Simulation summary

We ran collision-limit rate theory on ωB97M-V//ωB97X-D3(BJ) on the gas-phase ligand exchange Al(C2H5)2F + Zn(C2H5)2 → Al(C2H5)3 + Zn(C2H5)F (remark: not checked against measurements; no saddle was found, and the real rate may be far lower) and found that its upper bound on log₁₀(k_∞/k_coll) at 100 °C is -12.8, its upper bound on log₁₀(k_∞/k_coll) at 200 °C is -10.2, its upper bound on log₁₀(k_∞/k_coll) at 300 °C is -8.5 and its upper bound on log₁₀(k_∞/k_coll) at 400 °C is -7.4.